Calculations on the reaction O-AlMe(OiPr)* + N2O → O-Al(OMe)(OiPr)* + N2 (oxidant's insertion; following O-H* + AlMe2(OiPr) → O-AlMe(OiPr)* + CH4; the grafted Al is bonded to one O and one OH of the surface) on α-cristobalite SiO2(101) with a single-silanol density of 4.9 nm⁻² (A_cell = 1.63 nm²) with r²SCAN+rVV10 yield a change in outward dipole moment per cell from the pre-reaction to the post-reaction surface (any gaseous product removed) of -0.05 e Å. With r²SCAN+rVV10, we obtain for the reaction N2H4(g) → N2H3* + H* (dissociative adsorption; N2H3 goes to the Al atom and H to the N atom) at two top atoms that face each other across a trough (bare Al and bare N) on bare (10-10) face of AlN (A_cell = 1.23 nm²) a surface-normal dipole of the simulation cell at the TS minus that of the surface before reaction (positive outwards) of 0.64 e Å and a Δμ⊥ of the cell (outward), products adsorbed relative to the surface before the step of 0.51 e Å.